crystal, space group, case, method, remark, specific surface energy [J/m²]
CuGe12Si16P3, No. 1, (031)-oriented surface, DFT (r2SCAN), may be polar, 1.21
WIr7, No. 225, (111)-oriented surface, DFT (r2SCAN), -, 2.59
Nb2Si, No. 140, (111)-oriented surface, DFT (r2SCAN), -, 2.55
Ta3Al2Si4, No. 5, (13-1)-oriented surface, DFT (r2SCAN), -, 2.08
Pt2InSn2, P63/mmc, (10-10) surface, DFT (r2SCAN), -, 0.86
CaTi2N3, P-3m1, (10-13) surface, DFT (r2SCAN), -, 1.38
orthorhombic perovskite HoGaO3, -, (140)-oriented surface, DFT (PBEsol), -, 1.51
RbHoP2O7, P21/c, (001) surface, r2SCAN+rVV10, -, 0.60